Calculated properties

[optB88-vdW//rev-vdW-DF2] the reaction CH3O* → HCHO* + H* on Al-terminated θ-CuAl2(001) (remark: not checked against measurements): reaction energy with each species adsorbed separately = 0.07 eV
[RPBE//r²SCAN+rVV10] H-passivated Si(111) slab, one H per top Si atom, with 5.2 HCl per square nanometre adsorbed on it, removal of one surface atom as SiCl2(g), A = 1.15 nm² per surface cell (remark: not checked against measurements; a rebuilt layer, which a real surface needn't reach; an upper bound): ΔE_rem (minimum over sites found, any ligands supplied by the surface) = 1.00 eV
[PBEsol on r²SCAN geometries] Ag [Fm-3m], Ag vacancy at the (111) unstable stacking fault along the 1/6[11-2] slip path (remark: not checked against measurements): ΔE_seg (site adjacent to the fault plane, nearest position, negative = segregation favored) = -0.024 eV
[RPBE//r²SCAN+rVV10] hydroxylated m-ZrO2(-111) with 4.5 bridging OH groups per nm², reaction O-H* + O-Zr(C5H5)(NMe2)2* → (O)2Zr(C5H5)(NMe2)* + HNMe2 (later ligand exchange; following O-H* + ZrCp(NMe2)3 → O-Zr(C5H5)(NMe2)2* + HNMe2; the grafted Zr is bonded to two O of the surface), lateral cell area of 1.33 nm² (remark: not checked against measurements; may be largely strain): net reaction energy to the desorbed, separated products = -0.90 eV, energy of reaction to the adsorbed products (desorption not included) = -0.43 eV, desorption energy of the gaseous product = -0.47 eV
[r²SCAN] amorphous In-Ga-Zn-O (In:Ga:Zn = 3:1:2), O atom (bonded to 2 In and 1 Ga; to 3 In and 1 Ga without the defect; 2.53 Å from the defect) at an O vacancy (charge +2; the missing O was bonded to 3 In and 1 Ga; nearest metals Ga at 2.2 Å, In at 2.3 Å, In at 2.4 Å, In at 2.5 Å and Zn at 3.2 Å) (remark: such values missed their lab check; a learned potential made the glass): ¹⁷O quadrupole coupling constant (C_Q) = 4.79 MHz, EFG tensor asymmetry = 0.21
[r²SCAN+rVV10 on rescaled rev-vdW-DF2 geometries] F in place of one Si atom 0.6 Å below the Co/Si-terminated CoSi(100) surface, F relaxes off the site (remark: the same calculation in rev-vdW-DF2 missed its lab check on pure metals; the slab may have a lower magnetic state; the clean slab may be magnetic; metastable, as the impurity lies lower away from the site): incorporation energy of F in place of Si (F supplied by gaseous HF minus ½ H2, displaced atom going to crystalline Si) = 1.97 eV
[r²SCAN ΔSCF on r²SCAN+rVV10 geometries] hydroxylated α-cristobalite SiO2(101) (single silanols, 4.9 OH/nm²), surface O atom (bonded to H and Si, and to Hf of the adsorbate; donating an H bond to O; 0.1 Å below the adsorbate-free surface's top heavy atom) beside intact adsorbed HfBr4, 0.61 nm⁻² coverage (remark: its lab check passed, but had no case like this): BE(O 1s) relative to E_vac of the surface prior to adsorption (single-line experimental calibration) = 539.35 eV, E_B(O 1s) − E_B(substrate O 1s) = 1.38 eV, O 1s initial-state shift vs. the substrate line = 1.51 eV, core-hole screening contribution to the O 1s BE shift relative to the substrate signal = -0.13 eV
[RPBE + a Boltzmann size-effect model] body-centered cubic Nb, Fuchs–Sondheimer p = 0, no grain-boundary scattering, averaged over orientations (remark: the phonons aren't converged): ρ_film (5 nm, 295 K) = 21.6 μΩ cm, ρ_film (10 nm, 295 K) = 19.5 μΩ cm, ρ_film (20 nm, 295 K) = 18.5 μΩ cm, ρ_film (50 nm, 295 K) = 18.0 μΩ cm
[r²SCAN ΔSCF on r²SCAN+rVV10 geometries] amorphous Al2O3 with 7.2 F atoms/nm², C atom (in CH3; bonded to 3 H, and to Al of the surface) of reacted InMe3 (split into C2H6In (on F) and CH3 (on Al)), 0.90 nm⁻² coverage (remark: its lab check passed, but had no case like this; one small patch, and a learned potential made the glass; the surface is metastable, as it has a lower form; other products may be lower): BE(C 1s) relative to E_vac of the surface prior to adsorption (single-line experimental calibration) = 290.33 eV
[DD-PBE0 on HSE06 geometries] zincblende Si0.5Ge0.5, interstitial Fe atom (Fe_i), an ordered alloy, charge +1, spin 3/2, about C3v symmetry, nucleus: Si with 4 Ge at 2.40 Å, 4.58 Å from the atom with the most spin, mean of 6 alike: net spin within the atom's Voronoi cell = 0.006 electrons
[PBEsol] B31 NiSi, missing Si atom (v_Si) (remark: not checked against measurements): relaxation volume = -4.4 Å^3, slope of the defect formation energy versus biaxial strain in the (001) plane (tensile positive) = 136 meV/%, strain derivative of the defect formation energy under uniaxial tension along [100] = 2 meV/%
[ωB97M-V//ωB97X-D3(BJ)] gaseous TaO(OMe), name: methoxooxotantalum (remark: spin-contaminated): energy change of the cation on relaxation from the neutral geometry = -0.13 eV, E(anion, optimized) − E(anion, neutral geometry) = -0.21 eV